First-principles data

## pristine m-ZrO2(-111), ordered monolayer of the sulfonic acid C10H5F17O3S (R-SO3H → RSO3* + H*, R = 1H,1H,2H,2H-perfluorodecyl, H* on a surface anion), surface density 3.38 molecules per nm², 3 in each cell
rev-vdW-DF2 results
remark: this kind of calculation missed its lab check; such tilts were far too large
mean tilt of the tails from the surface normal: 35.3 degrees

## bare WC(0001), ending in W, ordered monolayer of the thiol C6H6S (R-SH → RS* + ½ H2, R = phenyl), 4.55 molecules per nm², 2 per cell
rev-vdW-DF2 results
remark: this kind of calculation missed its lab check; such tilts were far too large
mean tilt of the tails from the surface normal: 3.5 degrees

## bare NiAl(110), ordered monolayer of the thiol C6H6S (R-SH → RS* + ½ H2, R = phenyl), 4.33 molecules per nm², 2 per cell
rev-vdW-DF2 results
remark: this kind of calculation missed its lab check; such tilts were far too large
mean tilt of the tails from the surface normal: 24 degrees